First-principles data

- CoHf2Se6 [P-31m]: r2SCAN+rVV10 volume 23.2 Å³ per atom
- Al₃Sr [No. 63]: r2SCAN meta-GGA volume 24.1 Å³ per atom